DFT results

Task: estimate the optB88-vdW result for SnHgSeTe (Pmc2<sub>1</sub>, no. 26).
Answer: frequency of the lowest Γ-point optical mode (negative values denote imaginary frequencies) 21.30 1/cm